Simulation summary

N-vacancy defect near the interface of an amorphous Al2O3 film on amorphous Si3N4, 1.2 Å from interface 2 on the amorphous Si3N4 side, bonded to 3 Si atoms, E_F at the valence-band top of amorphous Si3N4, relative to molecular N2
functional: hybrid DFT (HSE06)
remark: one site in one model; not checked against measurements
defect formation energy E_f for q = -1: 6.94 eV

SiCH3/Pt(111) adsorption system
functional: RPBE//rev-vdW-DF2
remark: the same calculation in rev-vdW-DF2 missed its lab check
formation energy w.r.t. CH4(g) + SiH4(g) + H2(g): -1.71 eV

Hf(CH3)(NH3)Cp2 adsorbed on Hf/N-terminated HfN(100)
functional: rev-vdW-DF2
remark: this method missed its lab check
ΔE_f [Hf(s), CH4(g), NH3(g), H2(g) reference]: 9.33 eV

Me-amd adsorbed on Si-terminated NiSi2(111) precovered with 15.6 Ni per nm², 1.15 nm² cell, Me-amd: N,N'-dimethylacetamidinate
functional: RPBE//rev-vdW-DF2
remark: the same calculation in rev-vdW-DF2 missed its lab check on clean surfaces
formation energy w.r.t. CH4(g) + NH3(g) + H2(g): 4.86 eV
adsorption energy difference from the bare surface (positive if weaker): -0.05 eV

CNH adsorbed on Al-terminated D023-ZrAl3(110)
functional: RPBE//rev-vdW-DF2
remark: the same calculation in rev-vdW-DF2 missed its lab check
formation energy w.r.t. CH4(g) + NH3(g) + H2(g): 2.78 eV

atomic O adsorbed on Ni-terminated δ-Ni2Si(100) (axes b < a < c) precovered with 15.3 Si per nm², surface cell area 1.05 nm²
functional: rev-vdW-DF2
remark: this method missed its lab check on clean surfaces
formation energy w.r.t. H2O(g) + H2(g): -1.42 eV
adsorption energy difference from the bare surface (positive if weaker): -1.15 eV

adsorbed CH2 on the Si-terminated tetragonal-phase WSi2(112) slab with a preadsorbed CH3 coverage of 4.8 nm⁻², surface cell area 1.24 nm²
functional: rev-vdW-DF2
remark: this method missed its lab check on clean surfaces
formation energy w.r.t. CH4(g) + H2(g): 0.93 eV

N substituting for O near the a-HfO2/a-InGa3Zn2O8 interface, 1.9 Å into the amorphous HfO2 from interface 1, at a site bonded to 3 Hf + 1 Zn, Fermi level at the VBM of amorphous InGa3Zn2O8, against N2 molecules and O2 molecules
functional: hybrid DFT (HSE06)
remark: one site in one model; includes a wider rearrangement of the stack; not converged with the cell's size; not checked against measurements
defect formation energy E_f for q = +5: -8.40 eV
defect formation energy E_f for q = +4: -6.45 eV
defect formation energy E_f for q = +3: -3.37 eV

cyclo-C(CHCH)CH(O)CHCHCH_ads at the Rh(100) surface
functional: RPBE//rev-vdW-DF2
remark: the same calculation in rev-vdW-DF2 missed its lab check
formation energy w.r.t. CH4(g) + H2O(g) + H2(g): 9.39 eV

O vacancy near the interface of HfO2/SiO2 on Si(001) (model 2), 2.8 Å into the amorphous SiO2 from interface 3, the second interface of SiO2 with HfO2, at a site bonded to 2 Si, Fermi level at the VBM of Si, against O2 molecules
functional: DFT (r2SCAN)
remark: one site in one model; the carrier is trapped on other atoms nearby; its rebonding leaves an atom further out short of a bond; the defect moves or rebonds away from this site; not converged with the cell's size; not checked against measurements
defect formation energy E_f for q = +1: 7.91 eV

interstitial H near the interface of Hf0.5Zr0.5O2/SiO2 on Si(001), 0.6 Å into the amorphous SiO2 from interface 2, the first interface of SiO2 with Hf0.5Zr0.5O2, bonded to 1 O at charge +1, bonded to 1 Hf at charge -1, Fermi level at the VBM of Si, against H2 molecules
functional: DFT (r2SCAN)
remark: one site in one model; the H stays a proton, with its electrons on the stack's own atoms; not checked against measurements
defect formation energy E_f for q = 0: 1.06 eV

F interstitial in an amorphous In-Zn mixed oxide (In:Zn = 2:1 by moles of metal), site where it relaxes to a fluoride ion in the -1 charge state, d(F–Zn) = 2.16 Å, d(F–In) = 2.25, 2.35 Å, E_F = E_C, μ_F = ½E(F2)
functional: HISS
remark: a learned potential made the glass; not checked against measurements; one site in one model; includes a lasting rearrangement of the glass
E^f (q = -1): -3.55 eV

molecular N2 interstitial defect in amorphous InZnO (In/Zn = 1/5), adjacent to a void, where the 0 charge state is an intact N2 molecule with one N coordinated to no cation and the other to Zn at 2.23 Å, E_F at the conduction band edge, with respect to gaseous N2
functional: HSE06 (relaxed in HSE06)
remark: a learned potential made the glass; not checked against measurements; without dispersion; one site in one model; includes a lasting rearrangement of the glass
E^f (q = 0): 1.19 eV

CH2CH2I adsorbed on Ir(111) precovered with 2.5 Me-amd per nm², 1.61 nm² cell, Me-amd: N,N'-dimethylacetamidinate
functional: RPBE//rev-vdW-DF2
remark: the same calculation in rev-vdW-DF2 missed its lab check on clean surfaces
formation energy w.r.t. CH4(g) + HI(g) + H2(g): 2.32 eV

interstitial C near the interface of SiO2 on the polar faces of 4H-SiC (model 3), 1.9 Å into the 4H-SiC from interface 1, the Si face, (0001), of 4H-SiC against SiO2, bonded to 1 C + 2 Si at charge +2, bonded to 4 Si at charge -2, Fermi level at the VBM of 4H-SiC, against graphite
functional: hybrid DFT (HSE06)
remark: one site in one model; the defect moves or rebonds away from this site; not checked against measurements
defect formation energy E_f for q = 0: 5.70 eV

CH3O adsorbed on the Ru(10-15) surface with 1.8 preadsorbed acetylacetonate ligands per nm², 1.69 nm² cell, acac: acetylacetonate
functional: rev-vdW-DF2
remark: this method missed its lab check on clean surfaces
formation energy w.r.t. CH4(g) + H2O(g) + H2(g): -0.28 eV

cyclo-C(CH2CH3)(SiCl)CHCHCHCH/CoSi2(110) (Co/Si termination)
functional: optB88-vdW//rev-vdW-DF2
remark: the same calculation in rev-vdW-DF2 missed its lab check
formation energy referenced to gas-phase CH4, SiH4, HCl and H2: 4.56 eV

adsorbed C2H5 on the silicon-terminated (210) surface of HfSi (indexed with b < c < a)
functional: rev-vdW-DF2
remark: this method missed its lab check
formation energy w.r.t. CH4(g) + H2(g): 1.13 eV

interstitial C near the Si(001)/Si4O5N2 interface, 0.7 Å into the Si from interface 2, bonded to 1 H + 3 Si at charge +2, bonded to 3 Si at charge -2, Fermi level at the VBM of Si, against graphite
functional: hybrid DFT (HSE06)
remark: one site in one model; the defect moves or rebonds away from this site; not checked against measurements
defect formation energy E_f for q = +2: 1.72 eV
defect formation energy E_f for q = +1: 1.88 eV

Hf substituting for Si near the interface of orthorhombic-phase Hf0.5Zr0.5O2(100) on amorphous SiO2, 1.2 Å into the amorphous SiO2 from interface 2, at a site bonded to 4 O, Fermi level at the VBM of orthorhombic Hf0.5Zr0.5O2, against hcp Hf and Si
functional: DFT (r2SCAN)
remark: one site in one model; not checked against measurements
defect formation energy E_f for q = 0: -1.92 eV

F on O's site in amorphous In-Ga-Zn oxide (In:Ga:Zn = 2:3:1), at an O site originally bonded to Ga at 1.88 Å, Ga at 2.02 Å, Zn at 2.12 Å, In at 2.22 Å, Fermi level at the conduction band minimum, against ½F2 and ½O2
functional: hybrid DFT (HSE06)
remark: a learned potential made the glass; not checked against measurements; one site in one model; includes a lasting rearrangement of the glass
E^f (q = +1): -0.90 eV

interstitial O near the interface of Al2O3 on GaN(0001), 5.1 Å into the amorphous Al2O3 from interface 2, the N face, (000-1), of GaN against Al2O3, bonded to 2 Al + 1 O at charge 0, bonded to 3 Al at charge -2, Fermi level at the VBM of GaN, against O2 molecules
functional: DFT (r2SCAN)
remark: one site in one model; not checked against measurements
defect formation energy E_f for q = 0: 0.50 eV
defect formation energy E_f for q = -2: 1.60 eV

AlH(CH3) on the Al/Ir-terminated (110) surface of IrAl at an initial F coverage of 9.8 atoms nm⁻², surface cell area 1.02 nm²
functional: r2SCAN+rVV10//rev-vdW-DF2
remark: the same calculation in rev-vdW-DF2 missed its lab check on clean surfaces; the surface itself rearranges; the layer rearranges into a higher form than its reference, and a lower one may exist; the layer has a lower arrangement that the search missed; the search may have missed a lower arrangement of the layer; may include a further rebuilding of the surface
E_f relative to Al(s) and CH4(g): -3.57 eV

a Si vacancy near the interface of HfO2 on Si(001), 8.5 Å into the Si from interface 2, the lower (001) face of Si against HfO2, at a site bonded to 4 Si, Fermi level at the VBM of Si, against Si
functional: HISS
remark: one site in one model; a nearby site is lower; a lower state of another sort isn't counted; not checked against measurements
defect formation energy E_f for q = +2: 4.19 eV
defect formation energy E_f for q = +1: 4.11 eV
defect formation energy E_f for q = -2: 7.01 eV

interstitial H near the Si(111)/Si3N4 interface, a-Si3N4 at 3.1 Å from interface 2, q = +1 with 2 bonded Si, q = -1 with 1 bonded Si, Fermi level at E_V(Si), against gas-phase H2 molecules
functional: hybrid DFT (HSE06)
remark: one site in one model; includes a wider rearrangement of the stack; not converged with the cell's size; not checked against measurements
defect formation energy E_f for q = +1: -2.43 eV

single H atom bound to the Al/Sc-terminated Al3Sc(111) slab already carrying 10.3 extra Sc adatoms per nm², surface cell area 1.16 nm²
functional: RPBE//rev-vdW-DF2
remark: the same calculation in rev-vdW-DF2 missed its lab check on clean surfaces; the program warned about an electronic state
formation energy relative to H2(g): -0.89 eV
adsorption energy difference from the bare surface (positive if weaker): -0.59 eV

adsorbed atomic H on Si-terminated, (112)-oriented tetragonal MoSi2 predosed with I to a coverage of 6.5 × 10¹⁴ atoms/cm², surface cell area 1.24 nm²
functional: optB88-vdW//rev-vdW-DF2
remark: the same calculation in rev-vdW-DF2 missed its lab check on clean surfaces; the surface itself rearranges; the layer rearranges into a lower form than its reference
formation energy relative to H2(g): -0.01 eV
adsorption energy difference from the bare surface (positive if weaker): 0.52 eV

O interstitial in 1:2:1 (In:Ga:Zn) amorphous In-Ga-Zn oxide, at a site where it rests at charge 0 as a peroxide ion, with O bonded to In at 2.11 Å, In at 2.21 Å, and O bonded to Zn at 2.03 Å, Zn at 2.21 Å, In at 2.25 Å, Fermi level at the conduction band minimum, against ½O2
functional: DFT (r2SCAN)
remark: a learned potential made the glass; not checked against measurements, and a related check on crystals missed; one site in one model
E^f (q = 0): 0.50 eV
E^f (q = -2): -0.83 eV

extra In atom at an interstitial site near the amorphous HfO2/amorphous InGaZn4O7 interface, 0.4 Å into the amorphous HfO2 from interface 1, bonded to 4 O at charge +3, bonded to 3 O at charge +1, Fermi level at the VBM of amorphous InGaZn4O7, against tetragonal In
functional: HISS
remark: one site in one model; includes a wider rearrangement of the stack; not converged with the cell's size; its depth differs with its charge; a hybrid's energy for a metal is a doubtful reference; not checked against measurements
defect formation energy E_f for q = +3: -8.77 eV

Al(CH3)I adsorbed on Al/Cu-terminated θ-CuAl2(101)
functional: rev-vdW-DF2
remark: this method missed its lab check
ΔE_f [Al(s), CH4(g), HI(g), H2(g) reference]: -1.39 eV

an O vacancy near the interface of amorphous La2O3 on amorphous SiO2, 3.3 Å into the amorphous SiO2 from interface 2, at a site bonded to 2 Si, Fermi level at the VBM of amorphous La2O3, against O2 molecules
functional: HISS
remark: one site in one model; not checked against measurements
defect formation energy E_f for q = +1: 4.33 eV
defect formation energy E_f for q = 0: 5.41 eV

an As vacancy near the interface of pseudomorphic In0.5Al0.5As on In0.5Ga0.5As(001), 8.1 Å into the In0.5Al0.5As from interface 2, at a site bonded to 2 Al + 2 In, Fermi level at the VBM of In0.5Ga0.5As, against grey As
functional: hybrid DFT (HSE06)
remark: one site in one model; the defect moves or rebonds away from this site; not converged with the cell's size; not checked against measurements
defect formation energy E_f for q = -3: 6.50 eV